crystal, case, functional, remark, quadrupole coupling C_Q of ¹⁷O [MHz], field-gradient asymmetry η
low-density a-InGaZnO4 (ρ = 5.24 g/cm³), "O atom (bonded to 1 In, 1 Ga and 1 Zn; 3.29 Å from the defect) at an O vacancy holding one H (charge -1; as H on metal; the missing O was bonded to 1 Ga and 2 Zn; nearest metals Zn at 1.6 Å, Ga at 1.7 Å, Zn at 2.1 Å, Zn at 2.8 Å and Zn at 3.7 Å)", r²SCAN, "such values missed their lab check; a learned potential made the glass; it may ionize in a larger cell; metals trap two of the electrons, and in HSE06 such forms are almost never as stable as charge +1", 4.36, 0.53